Computed values

Q: What does PBEsol give for Ca2Ni4AgP3 (space group P-4m2, no. 115) (remark: without LO-TO splitting)?
A: The highest zone-center phonon is 394 cm-1.

Task: estimate the r2SCAN result for HgCd2S2Se (space group P3m1, no. 156) (remark: without LO-TO splitting).
Answer: highest zone-center phonon 282 cm-1

Task: estimate the PET-MAD-S 1.6 (machine-learned potential) result for KAuCdS2 (space group P2/c, no. 13) (remark: without LO-TO splitting).
Answer: highest zone-center phonon 338 cm-1

Task: estimate the PET-OMAD-S (machine-learned potential) result for BaCaV2O7 (space group C2, no. 5) (remark: without LO-TO splitting).
Answer: highest zone-center phonon 892 cm-1

Task: estimate the PET-OMat-S (machine-learned potential) result for Fe2PdAlC (space group P4/mmm, no. 123) (remark: without LO-TO splitting).
Answer: highest zone-center phonon 643 cm-1

Q: What does SevenNet-0 (machine-learned potential) give for Ge2Hg2STe3 (space group P4/mmm, no. 123) (remark: without LO-TO splitting)?
A: The highest zone-center phonon is 158 cm-1.

Q: What does MACE-MPA-0 (machine-learned potential) give for Mn2CoAuSb2 (space group P-4m2, no. 115) (remark: without LO-TO splitting)?
A: The highest zone-center phonon is 221 cm-1.

Task: estimate the PET-OMat-S (machine-learned potential) result for HfNi4Zn (space group F-43m) (remark: without LO-TO splitting).
Answer: highest zone-center phonon 389 cm-1